Simulation summary

We ran PBE0-D3(BJ)//ωB97X-D3(BJ) on the gas-phase abstraction by Br from Al(N(CH3)2)3, giving Al(CH3NCH2)(N(CH3)2)2 + HBr and found that its ΔHr(T = 298 K) is 6.7 kJ mol⁻¹. We ran CCSD(T)//ωB97X-D3(BJ) on the gas-phase ligand exchange TiHCpCl2 + SiH4 → TiH2CpCl + SiH3Cl (remark: not checked against measurements) and found that its ΔHr(T = 298 K) is 111.9 kJ mol⁻¹. When the gas-phase ligand-exchange reaction PtF6 + In(CH3)3 → Pt(CH3)F5 + In(CH3)2F is calculated with CCSD(T)//ωB97X-D3(BJ) (remark: not checked against measurements; a large T1 diagnostic; a species has a lower, rearranged form; strong spin-orbit coupling is left out; a species is a high-lying triplet, not what would really form), the ΔHr(T = 298 K) is -220.3 kJ mol⁻¹. When the gas-phase ligand exchange Sn(C2H5)Cl3 + Zn(C2H5)2 → Sn(C2H5)2Cl2 + Zn(C2H5)Cl is calculated with CCSD(T)//ωB97X-D3(BJ) (remark: not checked against measurements), the ΔHr(T = 298 K) is -80.9 kJ mol⁻¹. When the gas-phase ligand exchange Cu(iPr-amd) + BCl3 → CuCl + BCl2N(C(CH3)(NCH(CH3)2))(CH(CH3)2) (iPr-amd: N,N'-diisopropylacetamidinate) is calculated with ωB97M-V//ωB97X-D3(BJ) (remark: not checked against measurements), the ΔHr(T = 298 K) is -132.8 kJ mol⁻¹, the reaction Gibbs energy ΔrG at 100 °C and 1 bar is -125.6 kJ mol⁻¹, the reaction Gibbs energy ΔrG at 200 °C and 1 bar is -123.3 kJ mol⁻¹, the reaction Gibbs energy ΔrG at 300 °C and 1 bar is -120.8 kJ mol⁻¹ and the reaction Gibbs energy ΔrG at 400 °C and 1 bar is -118.3 kJ mol⁻¹. When the gas-phase protolysis of SiI2(CH3)(N(CH3)2) by HI to SiI3N(CH3)2 + CH4 is calculated with PBE0-D3(BJ)//ωB97X-D3(BJ), the ΔHr(T = 298 K) is -66.4 kJ mol⁻¹. We ran ωB97M-V//ωB97X-D3(BJ) on the gas-phase protolysis WHCp2F + HF → WCp2F2 + H2 (remark: this method missed its lab check on transition metals' reaction enthalpies) and found that its ΔHr(T = 298 K) is -31.3 kJ mol⁻¹, its reaction Gibbs energy ΔrG at 100 °C and 1 bar is -19.6 kJ mol⁻¹, its reaction Gibbs energy ΔrG at 200 °C and 1 bar is -16.7 kJ mol⁻¹, its reaction Gibbs energy ΔrG at 300 °C and 1 bar is -14.0 kJ mol⁻¹ and its reaction Gibbs energy ΔrG at 400 °C and 1 bar is -11.5 kJ mol⁻¹. We ran PW6B95-D3(BJ)//ωB97X-D3(BJ) on the gas-phase ligand exchange Ti(N(CH3)2)3Cp + SiH2Cl2 → Ti(N(CH3)2)2CpCl + SiH2ClN(CH3)2 (remark: not checked against measurements) and found that its ΔHr(T = 298 K) is -86.7 kJ mol⁻¹. We ran CCSD(T)//ωB97X-D3(BJ) on the gas-phase ligand exchange InH2Cl + BH3 → InH3 + BH2Cl (remark: not checked against measurements) and found that its ΔHr(T = 298 K) is 29.3 kJ mol⁻¹. When the gas-phase protolysis MoO2(NH2)Cl + NH3 → MoO2(NH2)2 + HCl is calculated with ωB97M-V//ωB97X-D3(BJ) (remark: this method missed its lab check on transition metals' reaction enthalpies), the ΔHr(T = 298 K) is 58.1 kJ mol⁻¹, the reaction Gibbs energy ΔrG at 100 °C and 1 bar is 60.4 kJ mol⁻¹, the reaction Gibbs energy ΔrG at 200 °C and 1 bar is 60.6 kJ mol⁻¹, the reaction Gibbs energy ΔrG at 300 °C and 1 bar is 60.6 kJ mol⁻¹ and the reaction Gibbs energy ΔrG at 400 °C and 1 bar is 60.4 kJ mol⁻¹. When the gas-phase ligand exchange Ni(acac)2 + SiH2I2 → Ni(acac)I + SiH2IOC(CH3)(CHC(CH3)(O)) (acac: acetylacetonate) is calculated with PBE0-D3(BJ)//ωB97X-D3(BJ) (remark: not checked against measurements; a ground state's spin is unsure), the ΔHr(T = 298 K) is 11.5 kJ mol⁻¹. We ran PBE0-D3(BJ)//ωB97X-D3(BJ) on the gas-phase abstraction SiH(N(CH3)2)3 + Cl → Si(N(CH3)2)3 + HCl and found that its ΔHr(T = 298 K) is -48.2 kJ mol⁻¹.